Q: What does r2SCAN with HSE06's shift give for amorphous Si51Ti22Al21B6 oxide (remark: a learned potential made the glass)?
A: The computed Tauc optical gap is 4.60 eV and the n at 633 nm is 1.666.

Task: estimate the r2SCAN with HSE06's shift result for amorphous Ge8Se71S21 (remark: a learned potential made the glass).
Answer: n at 1550 nm 2.470

Task: estimate the r2SCAN with HSE06's shift result for non-crystalline silicon boron zirconium oxynitride (B/(Si+B+Zr) = 0.16, Zr/(Si+B+Zr) = 0.08, N/(N+O) = 0.1) (remark: a learned potential made the glass).
Answer: computed Tauc optical gap 5.61 eV and n at 633 nm 1.562

Q: What does r2SCAN with HSE06's shift give for non-crystalline Si₀.₅₄B₀.₃₈Zr₀.₀₈O₁.₈₁ (remark: a learned potential made the glass)?
A: The computed Tauc optical gap is 6.14 eV and the n at 633 nm is 1.525.

Task: estimate the r2SCAN with HSE06's shift result for non-crystalline S₀.₃₆Ge₀.₃₂Se₀.₃₂ (remark: a learned potential made the glass; this method failed a lab check: Tauc gap, between like materials).
Answer: computed Tauc optical gap 1.88 eV

Task: estimate the DFT-r2SCAN result for non-crystalline Si₀.₅B₀.₃₄Al₀.₁₆O₁.₇₅ (remark: a learned potential made the glass).
Answer: DC dielectric constant 4.05

Q: What does DFT-r2SCAN give for amorphous Zr63Hf37 oxide (remark: a learned potential made the glass)?
A: The DC dielectric constant is 22.1.

Q: What does r2SCAN with HSE06's shift give for non-crystalline In₀.₆₅Zn₀.₂₅Hf₀.₁O₁.₄₂ (remark: a learned potential made the glass)?
A: The n at 633 nm is 2.114.

Task: estimate the DFT-r2SCAN result for non-crystalline Al₀.₆₁Si₀.₃₄Ti₀.₀₅O₁.₇ (remark: a learned potential made the glass).
Answer: computed Eg including tail states 3.29 eV

Q: What does DFT-r2SCAN give for amorphous Sn41Si24In18Ga17 oxide (remark: a learned potential made the glass)?
A: The DC dielectric constant is 11.9.

Task: estimate the r2SCAN with HSE06's shift result for non-crystalline S₀.₈₅Se₀.₁As₀.₀₅ (remark: a learned potential made the glass).
Answer: n at 1550 nm 2.129

Task: estimate the DFT-r2SCAN result for a-Fe₀.₅₅Co₀.₂₂B₀.₁₃Mo₀.₁ (remark: a learned potential made the glass).
Answer: gravimetric density 8.036 g/cc, average CN 12.3, bond length averaged over all bonds 2.528 Å and formation energy 0.105 eV/atom

Q: What does DFT-r2SCAN give for non-crystalline Sn₀.₅₅In₀.₁₉Si₀.₁₈Zn₀.₀₈O₁.₈₂ (remark: a learned potential made the glass)?
A: The DC dielectric constant is 12.7.

Task: estimate the DFT-r2SCAN result for a-Co₀.₆B₀.₂₇Hf₀.₁₃ (remark: a learned potential made the glass).
Answer: gravimetric density 9.717 g/cc, average CN 11.7, bond length averaged over all bonds 2.443 Å and formation energy -0.153 eV/atom

Q: What does r2SCAN+rVV10 give for amorphous Sn50Ga24Si18Al8 oxide (remark: a learned potential made the glass)?
A: The gravimetric density is 5.355 g/cc, the elastic modulus is 114 GPa, the average cation coordination is 5.22, the bond length averaged over all bonds is 1.953 Å and the formation energy is -2.10 eV/atom.

Task: estimate the r2SCAN+rVV10 result for non-crystalline Ge₀.₈₉Ga₀.₁₁O₁.₉₄ (remark: a learned potential made the glass).
Answer: gravimetric density 3.739 g/cc, elastic modulus 39.7 GPa, average cation coordination 4.06, bond length averaged over all bonds 1.762 Å and formation energy -1.72 eV/atom

Q: What does r2SCAN with HSE06's shift give for amorphous B61Y39 oxide (remark: a learned potential made the glass)?
A: The computed Tauc optical gap is 6.45 eV and the n at 633 nm is 1.740.

Task: estimate the r2SCAN+rVV10 result for non-crystalline As₀.₃₅Se₀.₃₄Ge₀.₃₁ (remark: a learned potential made the glass).
Answer: gravimetric density 4.719 g/cc, elastic modulus 29.7 GPa, average CN 2.98, bond length averaged over all bonds 2.456 Å and formation energy -0.0338 eV/atom

Task: estimate the r2SCAN+rVV10 result for melt-quenched amorphous SiO2–La2O3 (97.4 mol% SiO2, 2.6 mol% La2O3) (remark: a learned potential made the glass).
Answer: gravimetric density 2.380 g/cc, elastic modulus 62.6 GPa, average cation coordination 4.06, bond length averaged over all bonds 1.668 Å and formation energy -3.00 eV/atom

Task: estimate the r2SCAN+rVV10 result for non-crystalline Si₀.₆₃Ca₀.₃₇O₁.₆₃ (remark: a learned potential made the glass).
Answer: gravimetric density 2.697 g/cc, elastic modulus 68.3 GPa, average cation coordination 4.84, bond length averaged over all bonds 1.997 Å and formation energy -3.14 eV/atom

Q: What does r2SCAN+rVV10 give for non-crystalline Se₀.₃₄Ge₀.₂₇Ag₀.₂Ga₀.₁₉ (remark: a learned potential made the glass)?
A: The gravimetric density is 5.904 g/cc, the elastic modulus is 47.5 GPa, the average CN is 4.48 and the bond length averaged over all bonds is 2.608 Å.

Task: estimate the r2SCAN with HSE06's shift result for non-crystalline Si₀.₅B₀.₄₁Zr₀.₀₉O₁.₇₉ (remark: a learned potential made the glass).
Answer: computed Tauc optical gap 6.69 eV and n at 633 nm 1.525

Q: What does r2SCAN+rVV10 give for amorphous Sb12Te88 (remark: a learned potential made the glass)?
A: The gravimetric density is 5.879 g/cc, the elastic modulus is 19.0 GPa, the average CN is 2.42 and the formation energy is 0.0866 eV/atom.

Task: estimate the DFT-r2SCAN result for amorphous Fe63Co19B18 (remark: a learned potential made the glass).
Answer: gravimetric density 7.611 g/cc, average CN 12.3, bond length averaged over all bonds 2.469 Å and formation energy 0.0210 eV/atom

Task: estimate the r2SCAN+rVV10 result for amorphous Zn50Ga41Hf9 oxide (remark: a learned potential made the glass).
Answer: gravimetric density 5.976 g/cc, elastic modulus 114 GPa, average cation coordination 4.60, bond length averaged over all bonds 1.964 Å and formation energy -2.01 eV/atom

Task: estimate the DFT-r2SCAN result for non-crystalline Sn₀.₅₆Mg₀.₂₁Ga₀.₁₆In₀.₀₇O₁.₆₈ (remark: a learned potential made the glass).
Answer: DC dielectric constant 14.4

Task: estimate the r2SCAN+rVV10 result for amorphous Ga25Se66Te9 (remark: a learned potential made the glass).
Answer: gravimetric density 4.662 g/cc, elastic modulus 22.1 GPa, average CN 2.76, bond length averaged over all bonds 2.447 Å and formation energy -0.327 eV/atom

Task: estimate the DFT-r2SCAN result for amorphous Al39Si35Ba26 oxide (remark: a learned potential made the glass).
Answer: DC dielectric constant 8.13

Task: estimate the DFT-HSE06 result for non-crystalline Se₀.₅₅₅Ge₀.₂₇Te₀.₁₇₅ (remark: a learned potential made the glass).
Answer: computed gap without tail states 1.94 eV

Task: estimate the DFT-r2SCAN result for non-crystalline Nb₀.₂₁Te₀.₇₉O₂.₁ (remark: a learned potential made the glass).
Answer: DC dielectric constant 25.8

Task: estimate the r2SCAN with HSE06's shift result for non-crystalline Se₀.₄Ge₀.₂₉Te₀.₁₇In₀.₁₄ (remark: a learned potential made the glass).
Answer: n at 1550 nm 3.504

Q: What does DFT-r2SCAN give for amorphous Si61N39 at 2.563 g/cm³ (remark: a learned potential made the glass)?
A: The DC dielectric constant is 11.8.